[r2SCAN meta-GGA] Ba3Ca [P4/mmm, no. 123], neutral neon at an interstitial site (Ne_i), supercell size: 32 atoms, chemical potential limit: Ca-rich: ΔEf = 0.92 eV
[SevenNet-0 (machine-learned potential)] Ti3CoAl8 [P2/m, no. 10], neutral missing titanium atom (V_Ti) (next to 12 Al), 24-atom supercell, referenced to the pure elements: ΔEf = 2.15 eV
[r²SCAN+D3(BJ)] NbV2Ga2 [C2/m], neutral Nb vacancy, 30-atom cell, from the pure elements: ΔEf = 2.50 eV
[MACE-MPA-0 (machine-learned potential)] YAg9Bi2 [P-1], neutral Ag-on-Bi antisite, 36-atom cell, from the pure elements: ΔEf = 0.38 eV
[PET-MAD-S 1.6 (machine-learned potential)] CaPd2Ag4 [I4/mmm, no. 139], neutral missing palladium atom (V_Pd), 28-atom supercell, referenced to the pure elements: ΔEf = 1.54 eV
[OFR2] Mg3Y2 [P4/mmm], neutral Y vacancy (8-fold site), 40-atom cell, Y-rich (remark: doubtful: it includes the strain energy of another functional's geometry): ΔEf = 1.90 eV
[r²SCAN+D3(BJ)] Hf2TiTe6 [R-3, no. 148], neutral copper at an interstitial site (Cu_i), 36-atom supercell, referenced to the pure elements: ΔEf = 0.55 eV
[r²SCAN+SOC] ZrPtSe2Te2 [P-3m1, no. 164], neutral hydrogen at an interstitial site (H_i), 24-atom supercell, referenced to the pure elements (remark: doubtful: it includes the strain energy of another functional's geometry): ΔEf = 0.87 eV
[DFT (PBEsol)] La3Ag3Zn8 [C2/m, no. 12], neutral missing lanthanum atom (V_La) (site 2 of 2), 28-atom supercell, referenced to the pure elements: ΔEf = 3.21 eV
[MACE-MPA-0 (machine-learned potential)] ScGe2TaO8 [I-4, no. 82], neutral tantalum on the germanium site (Ta_Ge) (site 1 of 2), 24-atom supercell, referenced to the pure elements: ΔEf = -3.89 eV
[PET-MAD-S 1.6 (machine-learned potential)] MgPbSn4Se6 [P2/m, no. 10], neutral missing tin atom (V_Sn) (site 2 of 2), 24-atom supercell, referenced to the pure elements: ΔEf = 0.42 eV
[HSE06 hybrid DFT] ScRu2Ga2 [P4/mbm], neutral Sc vacancy, 30-atom cell, from the pure elements (remark: doubtful: it includes the strain energy of another functional's geometry): ΔEf = -0.08 eV